Task: estimate the PBE result for ScBN2 (space group P4/mmm).
Answer: theoretical density 3.698 g cm⁻³, avg. NN distance rNN 2.110 angstrom, lattice parameter a 2.985 angstrom, unit-cell edge length c 4.224 angstrom and mean distance between the boron site and the 6 closest atoms 2.111 angstrom

Task: estimate the PBEsol result for orthorhombic TiW₃Si₈ (space group Immm).
Answer: theoretical density 8.471 g cm⁻³, avg. NN distance rNN 2.602 angstrom, lattice parameter a 4.528 angstrom, b-axis lattice constant 7.881 angstrom, unit-cell edge length c 9.053 angstrom and mean distance between the titanium site and the 10 closest atoms 2.606 angstrom

Task: estimate the r2SCAN result for monoclinic Ta₇Ti (space group P2/m).
Answer: theoretical density 15.17 g cm⁻³, avg. NN distance rNN 2.850 angstrom, lattice parameter a 2.850 angstrom, b-axis lattice constant 9.348 angstrom, unit-cell edge length c 5.479 angstrom and interaxial angle β in the conventional cell 99.82 deg

Task: estimate the PBE result for monoclinic Cu₂As₂S₃TeSe₂ (space group Cm).
Answer: theoretical density 4.222 g cm⁻³, avg. NN distance rNN 2.350 angstrom, lattice parameter a 10.27 angstrom, b-axis lattice constant 7.598 angstrom, unit-cell edge length c 8.195 angstrom and interaxial angle β in the conventional cell 125.9 deg

Task: estimate the r2SCAN result for cubic Sn₂LaNaO₆ (space group Fm-3m).
Answer: theoretical density 6.296 g cm⁻³, avg. NN distance rNN 2.180 angstrom, lattice parameter a 8.054 angstrom and mean distance between the tin site and the 6 closest atoms 2.014 angstrom

Task: estimate the PBEsol result for trigonal ordered HgSe₀.₂₅Te₀.₇₅ (space group P3m1).
Answer: theoretical density 7.900 g cm⁻³, avg. NN distance rNN 2.761 angstrom, lattice parameter a 4.542 angstrom, unit-cell edge length c 14.88 angstrom and mean distance between the mercury site and the 4 closest atoms 2.785 angstrom

Q: What does PBEsol give for AlGaPSb (space group Pm)?
A: The theoretical density is 4.281 g cm⁻³, the avg. NN distance rNN is 2.428 angstrom, the lattice parameter a is 5.757 angstrom, the b-axis lattice constant is 4.093 angstrom, the unit-cell edge length c is 8.212 angstrom and the interaxial angle β in the conventional cell is 90.05 deg.

Q: What does PBE give for trigonal AlSbO₄ (space group P3₁21)?
A: The theoretical density is 3.592 g cm⁻³, the avg. NN distance rNN is 1.789 angstrom, the lattice parameter a is 5.328 angstrom, the unit-cell edge length c is 12.00 angstrom and the mean distance between the antimony site and the 4 closest atoms is 1.891 angstrom.

Task: estimate the PBE result for trigonal Al₂Cr₃Ti₃C₄ (space group P3m1).
Answer: theoretical density 4.803 g cm⁻³, avg. NN distance rNN 2.158 angstrom, lattice parameter a 2.996 angstrom, unit-cell edge length c 17.86 angstrom and average distance from the Cr site to its first coordination shell 2.026 angstrom

Q: What does PBEsol give for tetragonal NbNaO₂S (space group P4/mmm)?
A: The theoretical density is 3.926 g cm⁻³, the avg. NN distance rNN is 2.224 angstrom, the lattice parameter a is 3.913 angstrom, the unit-cell edge length c is 4.971 angstrom and the mean distance between the niobium site and the 4 closest atoms is 1.957 angstrom.

Task: estimate the PBE result for tetragonal SiZr₂TiO₈ (space group P-4m2).
Answer: theoretical density 5.008 g cm⁻³, avg. NN distance rNN 1.945 angstrom, lattice parameter a 3.440 angstrom, unit-cell edge length c 10.83 angstrom and mean distance between the silicon site and the 4 closest atoms 1.878 angstrom

Task: estimate the PBE result for HfSiO4 (space group C2).
Answer: theoretical density 3.673 g cm⁻³, avg. NN distance rNN 1.757 angstrom, lattice parameter a 9.248 angstrom, b-axis lattice constant 5.370 angstrom, unit-cell edge length c 9.855 angstrom and interaxial angle β in the conventional cell 91.69 deg
Measurements on HfSiO4 (hafnon, zircon type, I41/amd) find a density of 7 g/cm³.

Task: estimate the r2SCAN result for monoclinic LuYSi₂O₇ (space group C2/m).
Answer: theoretical density 5.088 g cm⁻³, avg. NN distance rNN 1.737 angstrom, lattice parameter a 10.47 angstrom, b-axis lattice constant 8.912 angstrom, unit-cell edge length c 6.830 angstrom and interaxial angle β in the conventional cell 117.8 deg

Q: What does PBEsol give for cubic AlCu₂Ag (space group Fm-3m)?
A: The theoretical density is 8.059 g cm⁻³, the avg. NN distance rNN is 2.598 angstrom, the lattice parameter a is 5.999 angstrom and the mean distance between the silver site and the 8 closest atoms is 2.598 angstrom.

Q: What does PBE+D3(BJ) give for TaMoS2Te2 (space group P-6m2)?
A: The theoretical density is 7.859 g cm⁻³, the avg. NN distance rNN is 2.593 angstrom, the lattice parameter a is 3.365 angstrom, the unit-cell edge length c is 12.84 angstrom and the mean distance between the tantalum site and the 6 closest atoms is 2.484 angstrom.

Q: What does rVV10 give for trigonal GeGa₄Te₇ (space group P-3m1)?
A: The theoretical density is 6.078 g cm⁻³, the avg. NN distance rNN is 2.861 angstrom, the lattice parameter a is 4.177 angstrom, the unit-cell edge length c is 22.51 angstrom and the mean distance between the gallium site and the 6 closest atoms is 2.944 angstrom.